At the PBEsol level, Y₃GeTe₂ (010) (No. 12) (thickness t = 6.3 Å) shows a surface energy of 1.42 J/m².
At the PET-OMat-S (machine-learned potential) level, the (100) surface of Mg2Zn3Te5 (I-4m2) (4.4 Å film) shows a surface energy of 0.21 J/m².
At the rVV10 level, HfSn3S4Se4 (Cm) (remark: doubtful: the gap is so narrow that the bands may be inverted) shows a hole mass (harmonic mean over directions) of 0.483 m_e.
At the vdW-DF level, FeBa₃Sb₂O₆ (101̄0) (No. 164) (thickness t = 15.0 Å) (remark: not the ground state) shows a density of states within about 0.2 eV of the Fermi level of 0.375 states/eV per atom, a spin polarisation near the Fermi level of -47.74 % and a largest spin moment on one atom of 3.628 μB.
According to r2SCAN, the (11-20) surface of UCuGe (P-6m2) (4.1 Å film) has a density of states within about 0.2 eV of the Fermi level of 0.809 states/eV per atom, a spin polarisation near the Fermi level of 44.30 % and a largest spin moment on one atom of 2.500 μB.
According to r2SCAN, Sc substituting for Bi in La2BiO2 (I4/mmm) (1 in 5) has a substitution energy of 2.26 eV.
According to PET-OMAD-S (machine-learned potential), Al₂Ga₂Pt₃IrZr₄ (No. 44) has a bulk modulus of 139 GPa.
According to LDA, AlB₇N₄P₄ (No. 8) (remark: doubtful: it includes the strain energy of another functional's geometry) has a formation energy of -0.49 eV per atom.